DFT results

Calculations on V3OBr6 (C2/m) with r2SCAN+rVV10 yield a volume of 23.9 Å³/atom.